Simulation summary

r²SCAN run on tetragonal Ga₄Au₃IrLa₂ (P4̄m2) finished: Fermi-level DOS including spin-orbit effects = 0.49 per eV per atom
r²SCAN run on tetragonal CuRh₃La₂P₄ (P4̄m2) finished: distance between the nearest rhodium and phosphorus atoms = 2.35 angstrom, distance between the nearest copper and phosphorus atoms = 2.46 angstrom, distance between the nearest lanthanum and phosphorus atoms = 3.15 angstrom
r²SCAN run on tetragonal IrMg₂Ge₂ (P4/mbm) finished: ε_2 at 0.5 eV excluding the intraband (Drude) term = 12, ε_2 at 0.75 eV excluding the intraband (Drude) term = 7.3, ε_2 at 1 eV excluding the intraband (Drude) term = 6.4, ε_2 at 1.25 eV excluding the intraband (Drude) term = 8.3, ε_2 at 1.5 eV excluding the intraband (Drude) term = 11, ε_2 at 2 eV excluding the intraband (Drude) term = 14
r²SCAN run on monoclinic Al₂V₅H₂ (C2/m) finished: average Bader volume per V atom = 12.9 Å³, average Bader volume per Al atom = 15.2 Å³, average Bader volume per H atom = 4.5 Å³
r2SCAN+U run on monoclinic Sc₃MnO₇ (P2₁) finished: effective electron mass in the b direction = 16 m0, m_n* at 15° to the bc-plane normal = 19 m0, effective electron mass at 15° to the c direction = 40 m0
HSE06 run on monoclinic Pd₇Sr₃Sb₂ (P2/m) finished: computed band gap = 0.00 eV
r²SCAN run on orthorhombic InRh₃Mg₂ (Cmmm) finished: bulk modulus K = 144 GPa
r²SCAN run on tetragonal NiHoB₄ (I4/mmm) finished: 5d orbital population per Ho atom (occupied states) = 1.9, band center ε_5d − E_F of occupied Ho states = -4.15 eV, 3d orbital population per Ni atom (occupied states) = 8.7, band center ε_3d − E_F of occupied Ni states = -2.81 eV, 2p orbital population per B atom (occupied states) = 2.6, band center ε_2p − E_F of occupied B states = -5.01 eV
r²SCAN run on monoclinic Zn₂Ni₃La₂ (C2/m) finished: distance between the nearest nickel and zinc atoms = 2.50 angstrom, nearest-neighbour Ni–Ni distance = 2.51 angstrom, distance between the nearest lanthanum and nickel atoms = 2.89 angstrom
r2SCAN + spin-orbit coupling run on trigonal GeAs₄Te₇ (P3̄m1) finished: spin-splitting energy ΔE (VB) = 0.00 meV, valence-band spin-splitting coefficient α = 0.00 eV Å, spin-orbit-induced spin splitting in the conduction band = 0.00 meV, spin-splitting strength α in the conduction band = 0.00 eV Å
r²SCAN run on monoclinic PdTlF₄ (C2/c) finished: T_N = 56 K, MFA critical temperature T_c = 130 K, asymptotic Curie temperature = -130 K, magnon band width = 67 meV, maximum magnon velocity = 28 km s⁻¹
r²SCAN run on tetragonal RhRuCaAs₂ (I4̄m2) finished: Fermi-level DOS projected onto Ca 3d orbitals (per eV per Ca atom) = 0.32, Fermi-level DOS projected onto Ru 4d orbitals (per eV per Ru atom) = 0.49, Fermi-level DOS projected onto Rh 4d orbitals (per eV per Rh atom) = 0.28, Fermi-level DOS projected onto As 4s orbitals (per eV per As atom) = 0.037, Fermi-level DOS projected onto As 4p orbitals (per eV per As atom) = 0.25
r²SCAN run on hexagonal Ni₆Y₂Ge₃ (P6̄2m) finished: average Bader volume per Y atom = 14.5 Å³, average Bader volume per Ni atom = 14.0 Å³, average Bader volume per Ge atom = 17.7 Å³
r2SCAN+U run on Mn3Cr2Si3O12 (Ia-3d) finished: electron band mass = 12.00 m0
r2SCAN+rVV10 run on tetragonal C₁₂H₁₂Ag₂CoN₈ (P4̄2₁c) finished: electric field gradient V_zz at Ag = -26.5 ×10²¹ V/m², EFG asymmetry parameter η at the Ag site = 0.16, electric field gradient V_zz at Co = 1.45 ×10²¹ V/m², EFG asymmetry parameter η at the Co site = 0.00, Co quadrupolar coupling magnitude = 14.7 MHz, highest NQR transition frequency for Co = 3.16 MHz
r2SCAN+rVV10 run on triclinic C₁₆H₁₅N₃S₂ (P1̄) finished: energy separation ΔE to the next valence band = 0.00 eV
r²SCAN run on AgBi2TaO6 (P21/c) finished: mean Bader charge on silver atoms = 0.63 e, mean Bader charge on bismuth atoms = 1.95 e, mean Bader charge on tantalum atoms = 3.02 e, mean Bader charge on oxygen atoms = -1.26 e
r2SCAN+U run on rhombohedral LiMn₃H₆Se₈O₂₄ (R3̄) finished: 3d orbital population per Mn atom (occupied states) = 4.9, centroid of the occupied Mn 3d PDOS (E_VBM = 0) = -3.32 eV, 1s orbital population per H atom (occupied states) = 0.4, centroid of the occupied H 1s PDOS (E_VBM = 0) = -6.87 eV, 4p orbital population per Se atom (occupied states) = 2.1, centroid of the occupied Se 4p PDOS (E_VBM = 0) = -5.19 eV
r²SCAN run on tetragonal ZnAg₇Ca₂ (P4̄m2) finished: ε_2 at 3 eV excluding the intraband (Drude) term = 2.6, ε_2 at 5 eV excluding the intraband (Drude) term = 4.0
r²SCAN run on Mg5PtZn4 (P4/mmm) finished: ε_2 at 0.5 eV excluding the intraband (Drude) term = 152, ε_2 at 0.75 eV excluding the intraband (Drude) term = 107, ε_2 at 1 eV excluding the intraband (Drude) term = 68, ε_2 at 1.25 eV excluding the intraband (Drude) term = 36, ε_2 at 1.5 eV excluding the intraband (Drude) term = 28, ε_2 at 2 eV excluding the intraband (Drude) term = 11
HSE06 run on Nb3Te5 (P1) finished: computed band gap = 0.00 eV
r²SCAN run on Cs2CdV2O6Cl2 (Cm) finished: 2p orbital population per O atom (occupied states) = 4.8, centroid of the occupied O 2p PDOS (E_VBM = 0) = -2.21 eV, 3p orbital population per Cl atom (occupied states) = 5.7, centroid of the occupied Cl 3p PDOS (E_VBM = 0) = -0.82 eV
r²SCAN run on rhombohedral Li₆SeO₆ (R3̄) finished: distance between the nearest selenium and oxygen atoms = 1.82 angstrom, distance between the nearest lithium and oxygen atoms = 1.93 angstrom
r²SCAN run on hexagonal Hf₄C₂SbAs (P6̄m2) finished: unscreened plasma energy of the conduction electrons = 3.81 eV, smallest principal value of unscreened ħω_p = 2.02 eV, lowest plasmon frequency = 19.91 eV, plasmonic figure of merit −ε′/ε″ at 633 nm = 0.13, solar absorptance α_s (opaque) = 45 %, VLT (10 nm film) = 33 %